1. Pt₃Fe in Pm-3m, cubic, same cell size and shape as Ni₃Fe: MACE-MPA-0 (machine-learned potential) bulk elastic modulus 892 GPa